Calculated properties

crystal  symmetry  theory  remark  formation energy [eV atom⁻¹]
AgRh2Ru  P4/mmm  mBEEF  -  0.1
SnWV6  Pm-3  DFT-PBEsol  -  -0.1
MgAgAsO4  Cmcm  DFT (LDA)  doubtful: it includes the strain energy of another functional's geometry  -1.7
ordered Cd0.8Hg0.2S0.6Te0.4  R3m  optB86b-vdW  doubtful: it includes the strain energy of another functional's geometry  -0.4
GaPt2Sr2Ge  P4mm  DFT-r2SCAN  -  -0.8
ordered CuGaS1.5Te0.5  P3m1  r²SCAN+D3(BJ)  -  -0.3
ZnIr2Sc3  P4/mmm  DFT-PBEsol  -  -0.8
Y3Ni2Au  P4/mmm  DFT-PBEsol  -  -0.5
RuIr3  Pm-3m  DFT (LDA)  doubtful: it includes the strain energy of another functional's geometry  0.0
Cu4RhCa  F-43m  PET-MAD-S 1.6 (machine-learned potential)  -  -0.1
Cu2TiY  P4/mmm  vdW-DF-cx  -  -0.1
AlCuPtRh  Pmmm  AM05  -  -0.6
TiInF5  Imm2  DFT-PBEsol  -  -2.9
CdPb3Sn2Se4Te2  C2  DFT-r2SCAN  -  -0.5
ordered Ga0.8Al0.2P0.8As0.2  I-4m2  r²SCAN+SOC  -  -0.5
Mg2Co3Ga  R-3m  r²SCAN+rVV10  -  -0.1